According to LDA (VWN), WS3 [Pm-3m] (remark: doubtful: it includes the strain energy of another functional's geometry) has an energy relative to the P4/nmm structure of 7.74 meV/atom.

According to DFT-r2SCAN, SnO [P6₃mc] (remark: doubtful: it includes the strain energy of another functional's geometry) has an energy relative to the P4/nmm structure of 568.4 meV/atom.

At the DFT (LDA) level, rhombohedral YOF [R3̄m] (initial symmetry C2/m) (remark: doubtful: it includes the strain energy of another functional's geometry) shows an energy relative to the P4/nmm structure of -22.41 meV/atom.

At the DFT-r2SCAN level, CuO [Cmce] (remark: doubtful: it includes the strain energy of another functional's geometry) shows an energy relative to the P4/nmm structure of -38.35 meV/atom.